Computed values

| Crystal | Symmetry | Theory | Result |
|---|---|---|---|
| Na₆FeBr₆Cl₂ | Fm-3m | r2SCAN+U+rVV10 | nearest-neighbour Fe–Br distance 2.67 Å; nearest-neighbour Na–Cl distance 2.88 Å |
| La₂Rh₄As₃P | P-4m2 | r2SCAN meta-GGA | nearest-neighbour Rh–As distance 2.40 Å; nearest-neighbour Rh–P distance 2.40 Å; nearest-neighbour La–As distance 3.19 Å |
| CsBeCrS₃ | Cmcm | r2SCAN meta-GGA | nearest-neighbour Be–S distance 2.08 Å; nearest-neighbour Cr–S distance 2.44 Å; nearest-neighbour Cs–S distance 3.48 Å |
| Sc₄NbZn₅ | P4/mmm | r2SCAN meta-GGA | nearest-neighbour Nb–Zn distance 2.79 Å; nearest-neighbour Sc–Zn distance 2.84 Å |
| MgIr₄Ga₃ | P4/mmm | r2SCAN meta-GGA | nearest-neighbour Ir–Ga distance 2.60 Å; nearest-neighbour Mg–Ir distance 2.65 Å |
| Y2Rh3CuGe4 | P-4m2 | r2SCAN meta-GGA | nearest-neighbour Rh–Ge distance 2.41 Å; nearest-neighbour Cu–Ge distance 2.47 Å; nearest-neighbour Y–Rh distance 3.19 Å |
| Rh4Ir2Pd | R-3m | r2SCAN meta-GGA | nearest-neighbour Rh–Ir distance 2.67 Å; closest Pd–Pd contact distance 2.71 Å |
| Sc₂ZrIn | I-4m2 | r2SCAN meta-GGA | nearest-neighbour Sc–In distance 3.09 Å; nearest-neighbour Sc–Zr distance 3.09 Å |
| Ca₆CuAu₃ | P2₁/m | r2SCAN meta-GGA | nearest-neighbour Cu–Au distance 2.73 Å; nearest-neighbour Ca–Au distance 2.93 Å; nearest-neighbour Ca–Cu distance 2.96 Å |
| Cs2SiB4S9 | C2 | r2SCAN+rVV10 | nearest-neighbour B–S distance 1.79 Å; nearest-neighbour Si–S distance 2.13 Å; nearest-neighbour Cs–S distance 3.48 Å |
| LaYPdAg | Amm2 | r2SCAN meta-GGA | nearest-neighbour La–Pd distance 2.95 Å; nearest-neighbour Pd–Ag distance 2.97 Å; nearest-neighbour Y–Ag distance 3.01 Å |
| LiTlSn₂Br₆ | R3 | r2SCAN+rVV10 | nearest-neighbour Li–Br distance 2.76 Å; nearest-neighbour Sn–Br distance 2.79 Å; nearest-neighbour Tl–Br distance 3.22 Å |